1. Ag12Hg6Ge5RuS24 (space group P1): r²SCANh E$_f$ -0.30 eV per atom
2. trigonal MgBe$_4$N$_3$ (space group P$\bar{3}$m1): r2SCAN E$_f$ -0.96 eV per atom
3. MnIn18Ga17As35Se (space group Pm): r²SCAN+rVV10 E$_f$ -0.38 eV per atom
4. monoclinic LaNiO$_3$ (space group P2$_1$/c): r2SCAN E$_f$ -2.41 eV per atom
5. trigonal MgGe$_2$Te$_3$ (space group P$\bar{3}$m1): r²SCAN+rVV10 E$_f$ -0.32 eV per atom
6. CsRbBa3IrTa3O13 (space group Cmcm): r²SCAN+rVV10 E$_f$ -2.85 eV per atom
7. monoclinic Mg$_8$Hg$_7$RuSe$_8$S$_8$ (space group Cm): r²SCAN+rVV10 E$_f$ -0.81 eV per atom
8. tetragonal BaCa$_4$Cu$_2$N$_4$ (space group P4/ncc): HSE06 E$_f$ -0.60 eV per atom
9. CsCu6O8 (space group Pmmm): r2SCAN E$_f$ -0.81 eV per atom
10. orthorhombic AgTe (space group Pmmn): rev-vdW-DF2 E$_f$ 0.00 eV per atom
11. triclinic GdPd$_{15}$Se$_{31}$Cl (space group P1): r²SCAN+rVV10 E$_f$ -0.39 eV per atom
12. cubic Li$_2$Pd$_3$B (space group P4$_3$32): r2SCAN E$_f$ -0.45 eV per atom
13. In3GaO6 (space group Pmmn): r2SCAN E$_f$ -1.87 eV per atom
14. rhombohedral Sc$_3$W$_8$N$_{16}$ (space group R$\bar{3}$m): r2SCAN E$_f$ -0.86 eV per atom
15. rhombohedral Zr$_7$Pb$_2$C$_6$ (space group R$\bar{3}$m): r2SCAN E$_f$ -0.84 eV per atom
16. CrB-type YCo: r²SCAN+rVV10 E$_f$ -0.09 eV per atom